According to PET-OMAD-S (machine-learned potential), GaAl2PAs2 (I-4m2) (+2% biaxial strain in the (001) plane) has a strain energy of 5.464 meV atom⁻¹ and an avg. in-plane stress (+ = tension) of 1.950 GPa.

At the PET-OMat-S (machine-learned potential) level, TaTiO₄ (Pmn2₁, orthorhombic) (+1% (100) biaxial strain) shows a strain energy of 2.525 meV atom⁻¹ and an avg. in-plane stress (+ = tension) of 3.426 GPa.

According to PET-MAD-S 1.6 (machine-learned potential), WHf₄C₅ (R-3m, rhombohedral) (under uniaxial strain of +2.4% in the [0001] direction) has a strain energy of 7.608 meV atom⁻¹ and a σ (uniaxial, tension positive) of 8.576 GPa.

According to PBE+D3(BJ), ZnCdS₂ (P3m1, trigonal) (-3.6% axial strain along [1-100] at fixed cross-section) has a strain energy of 8.213 meV atom⁻¹ and a σ (uniaxial, tension positive) of -3.237 GPa.